DFT results

At the GGA-PBE level, the (10-10) surface of Na2ClBr [R-3m] (10.8 Å film) shows an ionization potential of 5.40 eV.

At the HSE06@PBE level, the (11-20) surface of CuPt-ordered InAlP2 [R3m] (4.0 Å film) shows an ionization potential of 6.20 eV.

According to PBE+D3(BJ), a sheet of Bi2InSbTe6 [Cm] (1 layer) (remark: doubtful) has an ionization potential of 5.25 eV.

According to GGA-PBE, a sheet of SnPtTeSSe₂ (remark: doubtful) has an ionization potential of 5.34 eV.

At the GGA-PBE level, a sheet of hafnium disulphide [P6₃mc, no. 186] (4L) (remark: doubtful) shows an ionization potential of 6.36 eV.

At the DFT-LDA level, the (10-10) surface of Mg2CdZn3O6 [P31m] (5.0 Å film) shows an ionization potential of 5.84 eV.

At the PBE+D3(BJ) level, a sheet of bismuth(III) telluride [R3̄m, no. 166] (2L) shows an ionization potential of 4.98 eV. Experimentally, Bi2Te3 (R-3m) has an ionisation energy of 5.3 eV (photoemission threshold).

At the rev-vdW-DF2 level, a sheet of WSSe [Cm] (2 layers) (remark: doubtful) shows an ionization potential of 5.29 eV.

According to vdW-DF-C09, the (100) surface of Ga2AlAs2Sb [Pmn21] (6.2 Å film) has an ionization potential of 4.92 eV.

At the DFT-LDA level, the (11-20) surface of delafossite AgAlO2 [R-3m] (5.8 Å film) shows an ionization potential of 5.63 eV.

According to PW91, vacancy-ordered double perovskite rubidium hexabromostannate(111) surface (12.3 Å thick film) has an ionization potential of 6.28 eV.

At the HSE06@PBE level, the (010) surface of GaAl3N4 [Cm] (6.3 Å film) shows an ionization potential of 6.76 eV.

At the GGA-PBEsol level, the (11-20) surface of InBNAs [R3m] (3.5 Å film) shows an ionization potential of 5.17 eV.

According to HSE06+D3(BJ), stannic oxide(0001) surface [P3₁21, no. 152] (6.3 Å thick film) has an ionization potential of 9.06 eV. When SnO2 (P42/mnm) is measured, the ionisation energy is 7.9 eV.

According to r2SCAN+D3(BJ), a sheet of ordered In₀.₅Ga₀.₅Se [Cm, no. 8] (2L) (remark: doubtful) has an ionization potential of 5.37 eV.

At the revPBE level, a sheet of Bi2Te2Se shows an ionization potential of 5.37 eV.

According to r²SCAN, InTaS₂Se₂(001) surface [P2₁/c, no. 14] (6.3 Å thick film) has an ionization potential of 5.96 eV.

According to GGA-PBE, a sheet of GaTe has an ionization potential of 5.08 eV.

At the r2SCAN+D3(BJ) level, a sheet of ordered InTe₀.₅Se₀.₅ [P3m1, no. 156] (3L) (remark: doubtful) shows an ionization potential of 5.60 eV.

At the PBE+D3(BJ) level, zinc sulphide(001) surface [P4₂/mnm, no. 136] (11.4 Å thick film) shows an ionization potential of 6.05 eV. Experimentally, ZnS (phase not stated) has an ionisation energy of 7.5 eV (photothreshold).

According to r²SCAN, calcium acetylide-II(010) surface [C2/c, no. 15] (4.1 Å thick film) has an ionization potential of 6.14 eV.

At the GGA-PBEsol level, a neutral vacant Se site (site 2 of 3) in a sheet of ordered Sb₂S₀.₅Se₂.₅ (20-atom simulation cell) shows an ionization potential of 4.88 eV.

At the PBE+D3(BJ) level, a sheet of ScVAs2Br2 [Pm] (2 layers) (remark: doubtful) shows an ionization potential of 4.96 eV.

At the r²SCAN level, LuGaO₃(001) surface [C2/m, no. 12] (17.9 Å thick film) shows an ionization potential of 6.59 eV.